First-principles data

formula; space group; system; method; remark; ΔE_sub [eV]
Y2GaTe; C2/c; Al substituting for Ga, 1 in 10; PET-OMat-S (machine-learned potential); -; 0.4
tetragonal Cu2S4SnZn; #121; zirconium replacing zinc, 1 in 4; GGA-PBEsol; -; -0.6
tetragonal CaCu2Sr2; #127; yttrium replacing calcium, 1 in 6; N12; -; 0.3
chalcopyrite As2CdSi; -; nickel replacing silicon, 1 in 10; SevenNet-0 (machine-learned potential); -; 1.0
monoclinic Al2As5B4P; #8; antimony replacing arsenic (site 3 of 5), 1 in 15; vdW-DF2; -; 0.8
trigonal C3Nb5W; #156; zirconium replacing tungsten, 1 in 4; GGA-PBEsol; -; -0.7
Ca6As3O2; Fmmm; Sb substituting for As (8-fold site), 1 in 9; PET-OMat-S (machine-learned potential); -; 0.6
NbWS2Se2; P3m1; As substituting for Se (site 3 of 4), 1 in 16; SevenNet-0 (machine-learned potential); doubtful: it includes the strain energy of another functional's geometry; 0.6
monoclinic InO4V; #12; germanium replacing oxygen (site 4 of 5), 1 in 16; r²SCAN; -; 4.4
MoTe2; -; aluminum replacing molybdenum in a sheet, 1 in 12; r2SCAN+D3(BJ)-ATM; -; 2.1
trigonal F6Na2Th; #150; oxygen replacing fluorine (3-fold site), 1 in 18; rMS-RPBEl; doubtful: it includes the strain energy of another functional's geometry; 3.7
rhombohedral GaInSb2; #160; germanium replacing indium (site 2 of 2), 1 in 8; MACE-MPA-0 (machine-learned potential); -; 0.7
ScHf2Al9; P4/mmm; Pb substituting for Al (site 4 of 4), 1 in 36; mBEEF; doubtful: it includes the strain energy of another functional's geometry; 1.5
tetragonal Al2IrNi2RhTi2; #115; niobium replacing titanium, 1 in 8; PET-OMat-S (machine-learned potential); -; 1.1
rhombohedral OP3S4Sc8; #166; carbon replacing phosphorus, 1 in 6; r²SCAN; -; 1.2
rhombohedral BiFeO3; R3c; Lu substituting for Bi, 1 in 8; MS-PBEl; doubtful: it includes the strain energy of another functional's geometry; -5.7
rhombohedral AlCTi3; #166; selenium replacing carbon, 1 in 7; GGA-PBEsol; -; 2.9
Ca2TiNi3As4; C222; Sb substituting for As (site 2 of 3), 1 in 12; r²SCAN; doubtful: it includes the strain energy of another functional's geometry; 0.9
SnS2; I-42d; Sb substituting for Sn, 1 in 10; SCAN+rVV10; doubtful: it includes the strain energy of another functional's geometry; 1.6
monoclinic Al2Ca3Si2; #12; germanium replacing aluminum, 1 in 10; PET-OMat-S (machine-learned potential); -; -0.3
6R-Se2Ta; #160; cobalt replacing tantalum (site 2 of 2), 1 in 8; r2SCAN+rVV10; doubtful; 2.3
Ru2As3P; Pm; Pb substituting for P, 1 in 4; r²SCAN; -; 2.5
hexagonal AlGaSc; #187; hafnium replacing scandium, 1 in 12; LDA; doubtful: it includes the strain energy of another functional's geometry; 0.6
parkerite-type Bi2Ni3Se2; -; platinum replacing nickel (site 1 of 3), 1 in 12; GGA-PBEsol; -; -0.1